| compound | symmetry | system | theory | surface energy per unit area [J/m2] |
|---|---|---|---|---|
| L10 FeNi | P4/mmm | (101) face, outermost layer FeNi, subsurface FeNi | r2SCAN | 2.34 |
| InTaF6 | Fm-3m | (100) surface, ending in F over InTaF4 | r2SCAN | 0.03 |
| monoclinic La₅Bi₂O₁₂ | C2/m | (001) face, outermost layer half a layer of Bi, subsurface 2 O | r2SCAN | 0.48 |
| hexagonal MnFe₃ | P6₃/mmc | (0001) face, outermost layer MnFe₃, subsurface MnFe₃ | r2SCAN | 2.04 |